DFT results

Crystal  Case  Method  Remark  Result
CH2CHCH2-precovered Rh(111) (3.0 CH2CHCH2 per nm²) with adsorbed CH2CH2OH  supercell area of 1.01 nm²  RPBE//rev-vdW-DF2  the same calculation in rev-vdW-DF2 missed its lab check on clean surfaces  formation energy (gas-phase references: CH4, H2O, H2) 3.30 eV; ΔE_ads relative to the clean surface (positive = weaker adsorption) 0.67 eV
interstitial oxygen near the interface between amorphous La2O3 and the underlying amorphous SiO2  2.7 Å into the amorphous La2O3 from interface 1, bonded to 2 La + 1 O at charge 0, bonded to 3 La + 1 Si at charge -2, Fermi level at the VBM of amorphous La2O3, against O2 molecules  DFT-HSE06  one site in one model; not checked against measurements  defect formation energy in charge state 0 0.01 eV; defect formation energy in charge state -1 1.94 eV